* ordered In₀.₈Ga₀.₂P₀.₆Sb₀.₄ in R3m, +1.6% biaxial strain in the (11-20) plane, other dimensions held: SOGGA calculated bandgap energy 0.00 eV
* 10H-SiC in P3m1: hybrid DFT (HSE06) calculated bandgap energy 2.93 eV; vs experimental value: SiC (6H, P63mc): band gap = 3.03 eV
* Gd6As2PSb3 in C2/m: HSE12 calculated bandgap energy 0.00 eV
* eta-AuSn₄ in Ccce, +0.8% biaxial strain in the (010) plane: HISS+SOC calculated bandgap energy 0.00 eV